## NH₂/H-terminated AlN(10-10) (one NH₂ on each surface Al, one H on each surface N), band of the rock of CH3 bonded to Si (mixed with the antisymmetric Si-C stretch of CH3 bonded to Si; the 3rd highest in wavenumber of 3 such; one mode per cell) at the reacting site after the step N-H* + SiMe3(NMe2) → N-SiMe3* + HNMe2, 0.9 nm² per periodic cell
r2SCAN+rVV10 results
remark: not checked against measurements; the product may have lower forms
infrared intensity (per cell, field normal to the surface): 0.0 km/mol

## amorphous In-Ga-Zn oxide (In:Ga:Zn = 4:1:1), In atom (bonded to 5 O at 2.09 to 2.32 Å), defect-free, quenched sample 5
HSE06 on r2SCAN geometries results
remark: such values missed their lab check, which had only other elements; a learned potential made the glass
quadrupole coupling C_Q of ¹¹⁵In: -230 MHz